We ran r2SCAN on the (1 1 0) facet of lanthanum cobalt silicide (LaCoSi3) [No. 107] (nonmagnetic calculation) and found that its surface energy γ is 1.35 J m-2.
When Nb4W2Mo3 intermetallic [No. 164] is calculated with Meep, on r2SCAN, the contrast for dense lines and spaces on the mask is 90.3 % and the best focus (BF) difference between two pitches on the photomask is 13.6 nm.
When CaMgAl intermetallic [No. 63] is calculated with r2SCAN, the heat of formation is -0.21 eV/atom.
We ran r2SCAN on the (101) surface of Li2IrIn8 [P4/mmm] and found that its surface energy γ is 0.62 J m-2.
When In2GeS [No. 122] is calculated with HSEsol, the computed direct gap Eg^dir is 0.68 eV, the density is 5.16 g/cm3 and the energy above the convex hull of competing phases is 45 meV per atom.
When Ga2Si2O7 [No. 14] is calculated with r2SCAN+rVV10, the density is 4.28 g/cm3, the energy above the convex hull of competing phases is 27 meV per atom and the crystal binding energy relative to isolated atoms is 5.82 eV/atom.
We ran DD-r2SCANH with spin-orbit coupling on La3B2N5 [No. 14] and found that its computed energy gap is 2.29 eV.
When potassium nickel phosphide (K2NiP2) [No. 63] is calculated with HSE06 with spin-orbit coupling, on the junction's k-mesh, the computed junction material's electronic gap including spin–orbit effects is 1.91 eV.
We ran r2SCAN+rVV10 on the (21-31) facet of Y3Pd2 intermetallic [No. 148] and found that its electron work function is 3.44 eV.
We ran r2SCAN on zinc telluride (ZnTe) [No. 216] and found that its r2SCAN electron-phonon coupling constant λ at a doping of 0.05 holes per atom is 0.201, its logarithmic average phonon frequency ω_log at 0.05 holes per atom in r2SCAN is 9.2 meV, its superconducting Tc from an anisotropic r2SCAN calculation at a hole concentration of 0.05 per atom is 0.0 K and its r2SCAN-calculated critical temperature for superconductivity at a hole doping level of 0.05 per atom is 0.0 K.
We ran r2SCAN on the (1 1 0) facet of strontium mercury chloride (SrHgCl4) [No. 88] and found that its surface energy γ is 0.24 J m-2.
When Zn5TeSe4 [I-4m2] is calculated with r2SCAN+rVV10, the G-modulus is 29 GPa and the Young modulus is 75 GPa.
We ran r2SCAN+rVV10 on the (1 3 0) facet of calcium bismuth oxide (Ca2BiO4) [No. 55] and found that its surface energy γ is 0.73 J m-2.
We ran r2SCAN+rVV10 on AgIn2SbTe2 [No. 119] and found that its heat of formation is -0.28 eV/atom.
When a substitutional Li impurity at the Mg site (Li(Mg)) in Mg2GeSe4 [No. 62] is calculated with r2SCAN, against HSE06's band edges, the donor energy level below the bottom of the conduction band is 1.91 eV, the acceptor level above the VBM is 0.56 eV and the depth of the deepest CTL from the closest band edge is 0.56 eV.
When silver scandium sulfide (AgScS2) [No. 160] is calculated with HSE06+D3, the volume per atom is 20.0 Å3/atom.